[PBE0@PBE] WMoTe3Se, sheet (remark: doubtful): CBM depth below vacuum = 3.09 eV
[DFT (PBEsol)] Rh₂Pt (P-3m1, #164), Al_{Pt} center, 1 in every 9 substituted: substitution energy E_sub = -2.41 eV
[DFT-LDA] SbAs3Ag4Se8 (R-3m): mean density of states in a window of roughly ±0.4 eV centred on EF = 0.191 states/eV per atom
[HSE06 hybrid DFT] ilmenite-type lithium niobate, Ba_{Nb} center, 1 in every 8 substituted: theoretical E_LUMO − E_HOMO = 2.693 eV, cell spin magnetic moment = 3 μ_B, largest atomic spin magnetic moment = 0.568 μ_B
[HSE06 hybrid DFT] La₂AgSi₃ (P-6m2, #187): mean density of states in a window of roughly ±0.2 eV centred on EF = 0.449 states/eV per atom
[DFT-LDA] SrIn₂I₄ (C2/m, #12): theoretical minimum direct energy gap = 2.527 eV
[EV93] CaMg₂Cu₄ (I4/mcm, #140), (100) surface, 7.7 Å slab (remark: doubtful): mean density of states in a window of roughly ±0.2 eV centred on EF = 0.370 states/eV per atom
[HSE06 hybrid DFT] AuZnGe (F-43m): mean density of states in a window of roughly ±0.2 eV centred on EF = 0.253 states/eV per atom, mean carrier speed at the Fermi energy = 12.15 10⁵ m/s
[HSE06 hybrid DFT] La₃CoAl₃Sn₂ (P31m, #157), Co_{La}⁰ center, simulation box of 27 atoms: mean density of states in a window of roughly ±0.4 eV centred on EF = 0.336 states/eV per atom, spin polarization near the Fermi level = 14.25 %, cell spin magnetic moment = 6.26 μ_B, largest atomic spin magnetic moment = 1.927 μ_B
[r2SCAN meta-GGA] ordered TiW₀.₅Mo₀.₅C₂ (C2/m, #12), (010) surface, 4.6 Å slab: vacuum work function = 4.24 eV
[vdW-DF-cx] GeSbTe₃, Se_{Sb} center in a sheet, 1 in every 8 substituted: mean density of states in a window of roughly ±0.4 eV centred on EF = 0.469 states/eV per atom
[r2SCAN meta-GGA] A15 V₃Ir, Zr_{V} center, 1 in every 24 substituted: mean density of states in a window of roughly ±0.4 eV centred on EF = 0.720 states/eV per atom
[DFT-LDA] Rb₂CaZn₂SeS₃ (Cm, #8): alloy formation enthalpy from the C2/m parent compounds Rb₂CaZn₂Se₄ and Rb₂CaZn₂S₄ = -0.395 meV atom⁻¹
[rVV10] TiNbSe (P4/nmm) (remark: without LO-TO splitting): highest Γ-point phonon frequency = 246 cm-1
[r2SCAN+D3(BJ)] ordered Hf₀.₈Zr₀.₂S₀.₄Se₁.₆ (P3m1, #156), Sc_{Hf} center (site 4 of 4), 1 in every 12 substituted: lattice parameter a = 3.736 Å, c lattice constant = 30.36 Å, mean distance between the dopant and its 6 nearest neighbours = 2.677 Å, volumetric strain based on volume per atom = -0.886 %
[MS-PBEl] Sc₆Zn₅Si (Cmmm, #65): mean density of states in a window of roughly ±0.4 eV centred on EF = 0.655 states/eV per atom